We ran DFT (PBEsol) on VGaF6 (R-3, #148) ((0001) biaxial strain, ε = +1.5%) and found that its total magnetic moment per atom is 0.25 Bohr magnetons per atom.

We ran DFT (PBEsol) on Ru2NiPtO8 (Immm) (on the lattice of Ru2PdPtO8) (remark: doubtful) and found that its total magnetic moment per atom is 0.12 Bohr magnetons per atom.

We ran DFT (PBEsol) on Zr2VCrGe2 (Immm) and found that its total magnetic moment per atom is 0.03 Bohr magnetons per atom.

When FePtNi10 (C2/m, #12) (under uniaxial strain of -0.8% in the [010] direction) is calculated with hybrid DFT (HSE06), the total magnetic moment per atom is 1.05 Bohr magnetons per atom.

We ran DFT (r2SCAN) on CoMn8 (I4/mmm, #139) (using the CoNi8 cell parameters) (remark: doubtful) and found that its total magnetic moment per atom is 0.17 Bohr magnetons per atom.

When VRh2Ga (Fm-3m) is calculated with rSCAN, the total magnetic moment per atom is 0.49 Bohr magnetons per atom.

When Cs2MoF5 (P4/mmm) (-0.75% biaxial strain in the (001) plane) is calculated with DFT (r2SCAN) (remark: not the ground state), the total magnetic moment per atom is 0.38 Bohr magnetons per atom.

When MgMnCo2 (P4/mmm) (-2.25% biaxial strain in the (001) plane) is calculated with r²SCAN+rVV10, the total magnetic moment per atom is 0.98 Bohr magnetons per atom.

We ran LAK on FeCuN (P4/nmm, #129) (at 12 GPa) and found that its total magnetic moment per atom is 1.24 Bohr magnetons per atom.

We ran DFT (LDA) on Rb2MnI5Br (I4mm, #107) and found that its total magnetic moment per atom is 0.35 Bohr magnetons per atom.

We ran r²SCAN+rVV10 on Ca2ZrFeO6 (Fm-3m) (remark: doubtful: the run may have ended in a false, metastable or unconverged electronic or spin state) and found that its total magnetic moment per atom is 0.20 Bohr magnetons per atom.

We ran hybrid DFT (HSE06) on TiPdAs (P-62m, #189) and found that its total magnetic moment per atom is 0.33 Bohr magnetons per atom.